Calculated properties

crystal; case; method; result
Mn-substituted ZnO in the layered hexagonal phase, kept flat, with Mn at 25% cation-site occupancy; stress-free, one quasi-random Zn36Mn12O48 cell; r²SCAN+rVV10; "mean q_B(Zn) 1.30 e; mean q_B(Mn) 1.46 e; mean q_B(O) -1.34 e"
zinc-doped ZrO₂ in the polar Pca2_1 phase, Zn on 3.12% of cation sites with compensating V_O on 1.56% of O sites; (001) film at +2% biaxial strain, one quasi-random Zr31ZnO63 cell; r²SCAN+rVV10; "mean q_B(Zn) 1.36 e; mean q_B(Zr) 2.69 e; mean q_B(O) -1.34 e"
Sc-doped wurtzite ZnO with Sc on 12.5% of cation sites and charge-compensating vacancies on 6.25% of cation sites; stress-free, one quasi-random Zn39Sc6O48 cell; r²SCAN+rVV10; "mean q_B(Zn) 1.29 e; mean q_B(Sc) 2.04 e; mean q_B(O) -1.30 e"